Calculated properties

| compound | space group | theory | remark | highest phonon wavenumber at q = 0 (without LO–TO splitting) [cm-1] |
|---|---|---|---|---|
| Ti4RuAg | P4/mmm | PET-OMAD-S (machine-learned potential) | without LO-TO splitting | 324 |
| BaSr3Sb2O | I4mm | DFT (PBEsol) | without LO-TO splitting | 270 |
| Zr6C3O2 | C2/m | DFT (PBEsol) | without LO-TO splitting | 628 |
| Pd6AuZn2 | Fmmm | DFT (PBEsol) | without LO-TO splitting | 208 |